{"compound": "subsurface interstitial O under the stepped Rh(211) surface", "system": "the most weakly bound atom of an adsorbed layer of 5.6 O atoms/nm² (4 per cell), with the others left on the surface, most stable site 2.15 to 4.3 Å deep", "method": "r2SCAN+rVV10 on rescaled rev-vdW-DF2 geometries", "remark": "the same calculation in rev-vdW-DF2 missed its lab check on pure metals; the slab may have a lower magnetic state", "ΔE vs. O(ads) [eV]": 2.77}
{"compound": "perovskite CaTiO₃:Ba,Hf (4 Ba_Ca + 4 Hf_Ti per 8 f.u.)", "system": "P1, one SQS, σ_ij = 0, pseudocubic frame with a ≤ b ≤ c", "method": "PBEsol on r2SCAN+rVV10 geometries", "remark": "not checked against measurements", "a-axis Born effective charge averaged over the Ti atoms [e]": 6.13, "bb component of the Born effective charge tensor averaged over Ti sites [e]": 5.92, "mean Z*_cc(Ti) [e]": 5.26, "a-axis Born effective charge averaged over the Hf atoms [e]": 6.03, "bb component of the Born effective charge tensor averaged over Hf sites [e]": 6.03, "mean Z*_cc(Hf) [e]": 5.79}